Simulation summary

## methyl-functionalized amorphous SiO$_{2}$ (model of SiOCH) with 2.8 Si-CH$_{3}$/nm² and 1.4 OH/nm², pentanenitrile adsorbed, simulation cell cross-section 1.45 nm²
transition-state theory on r²SCAN+rVV10 results
remark: not checked against measurements; one patch of a glass that a learned potential made; the slab may have a lower form
Arrhenius activation energy for molecular desorption (250 °C): 0.79 eV
lg(A/s⁻¹) for desorption of the undissociated molecule, T = 250 °C: 17.6
lg(k$_{des}$/s⁻¹), molecular desorption, T = 150 °C: 8.1
lg(k$_{des}$/s⁻¹), molecular desorption, T = 250 °C: 10.0
lg(k$_{des}$/s⁻¹), molecular desorption, T = 350 °C: 11.2
lg(k$_{des}$/s⁻¹), molecular desorption, T = 450 °C: 12.0

## amorphous HfO$_{2}$ with 6.7 OH per 100 Å² of surface, tetrakis(dimethylamido)hafnium adsorbed on a full inhibitor layer of ethanol (bound by EtOH + OH* → C2H5O* + H2O; 5.9 per nm²), simulation cell cross-section 1.19 nm²
transition-state theory on ωB97M-V//r²SCAN+rVV10 results
remark: not checked against measurements; one patch of a glass that a learned potential made; with estimated vibrations
Arrhenius activation energy for molecular desorption (250 °C): 0.86 eV
lg(k$_{des}$/s⁻¹), molecular desorption, T = 150 °C: 8.8
lg(k$_{des}$/s⁻¹), molecular desorption, T = 250 °C: 10.8
lg(k$_{des}$/s⁻¹), molecular desorption, T = 350 °C: 12.1

## pristine Ru(0001), RuO4 adsorbed on a full inhibitor layer of N,N-dimethylaniline (bound by PhNMe2 → C8H10N* + ½ H2; 1.9 per nm²), less one molecule per cell,, simulation cell cross-section 1.57 nm²
transition-state theory on optB88-vdW//r²SCAN+rVV10 results
remark: not checked against measurements; with estimated vibrations
Arrhenius activation energy for molecular desorption (250 °C): 4.23 eV
lg(k$_{des}$/s⁻¹), molecular desorption, T = 150 °C: -32.7
lg(k$_{des}$/s⁻¹), molecular desorption, T = 250 °C: -23.0
lg(k$_{des}$/s⁻¹), molecular desorption, T = 350 °C: -16.5

## pristine W(110), butanethiol adsorbed, simulation cell cross-section 1.13 nm²
transition-state theory on rev-vdW-DF2//r²SCAN+rVV10 results
remark: this method missed its lab check on desorption
Arrhenius activation energy for molecular desorption (250 °C): 1.79 eV
lg(k$_{des}$/s⁻¹), molecular desorption, T = 150 °C: -3.0
lg(k$_{des}$/s⁻¹), molecular desorption, T = 250 °C: 1.1
lg(k$_{des}$/s⁻¹), molecular desorption, T = 350 °C: 3.8
lg(k$_{des}$/s⁻¹), molecular desorption, T = 450 °C: 5.8

## NH$_{2}$/NH-terminated amorphous Si$_{3}$N$_{4}$ (4.3 NH$_{2}$/nm², 4.3 NH/nm²), H2 adsorbed on a full inhibitor layer of CF3COOH (bound by CF3COOH + NH2* → C2O2F3* + NH3; 3.4 per nm²), simulation cell cross-section 1.16 nm²
transition-state theory on r²SCAN+rVV10 results
remark: this method missed its lab check on layers' densities and losses; one patch of a glass that a learned potential made; the slab has a lower form
Arrhenius activation energy for molecular desorption (250 °C): 0.01 eV
lg(A/s⁻¹) for desorption of the undissociated molecule, T = 250 °C: 12.6
lg(k$_{des}$/s⁻¹), molecular desorption, T = 150 °C: 12.5
lg(k$_{des}$/s⁻¹), molecular desorption, T = 250 °C: 12.5
lg(k$_{des}$/s⁻¹), molecular desorption, T = 350 °C: 12.5
lg(k$_{des}$/s⁻¹), molecular desorption, T = 450 °C: 12.5

## amorphous Al2O3 with 7.2 OH per nm², Mo(CO)6 adsorbed on a full inhibitor layer of pyridine (bound by pyridine → pyridine*; 0.9 per nm²), 1.11 nm² cell
transition-state theory on HSE06-D3(BJ)//r²SCAN+rVV10 results
remark: not checked against measurements; one patch of a glass that a learned potential made; the slab has a lower form; with estimated vibrations
Arrhenius activation energy for molecular desorption (250 °C): 0.88 eV
lg(k$_{des}$/s⁻¹), molecular desorption, T = 150 °C: 5.9
lg(k$_{des}$/s⁻¹), molecular desorption, T = 250 °C: 7.9
lg(k$_{des}$/s⁻¹), molecular desorption, T = 350 °C: 9.3

## pristine Mo(110), bis(ethylbenzene)molybdenum adsorbed on a full inhibitor layer of (dimethylamino)trimethylsilane (bound by SiMe3(NMe2) → SiC5H14N* + ½ H2; 2.0 per nm²), less one molecule per cell,, simulation cell cross-section 1.54 nm²
transition-state theory on rev-vdW-DF2//r²SCAN+rVV10 results
remark: not checked against measurements; a structure isn't fully relaxed; with estimated vibrations
Arrhenius activation energy for molecular desorption (250 °C): 3.05 eV
lg(k$_{des}$/s⁻¹), molecular desorption, T = 150 °C: -17.3
lg(k$_{des}$/s⁻¹), molecular desorption, T = 250 °C: -10.3
lg(k$_{des}$/s⁻¹), molecular desorption, T = 350 °C: -5.6

## bare TiN(100), bis(ethylbenzene)molybdenum adsorbed on a full inhibitor layer of ethanol (bound by EtOH → C2H5O* + ½ H2; 6.7 per nm²), less one molecule per cell,, 1.78 nm² cell
transition-state theory on optB88-vdW//r²SCAN+rVV10 results
remark: not checked against measurements; with estimated vibrations
Arrhenius activation energy for molecular desorption (250 °C): 0.97 eV
lg(k$_{des}$/s⁻¹), molecular desorption, T = 150 °C: 6.9
lg(k$_{des}$/s⁻¹), molecular desorption, T = 250 °C: 9.1
lg(k$_{des}$/s⁻¹), molecular desorption, T = 350 °C: 10.6

## amorphous TiO$_{2}$ with 4.1 OH per 100 Å² of surface, (ethylcyclopentadienyl)(pyrrolyl)ruthenium adsorbed, simulation cell cross-section 1.46 nm²
transition-state theory on HSE06-D3(BJ)//r²SCAN+rVV10 results
remark: not checked against measurements; one patch of a glass that a learned potential made
Arrhenius activation energy for molecular desorption (250 °C): 1.78 eV
lg(k$_{des}$/s⁻¹), molecular desorption, T = 150 °C: -2.3
lg(k$_{des}$/s⁻¹), molecular desorption, T = 250 °C: 1.8
lg(k$_{des}$/s⁻¹), molecular desorption, T = 350 °C: 4.5
lg(k$_{des}$/s⁻¹), molecular desorption, T = 450 °C: 6.5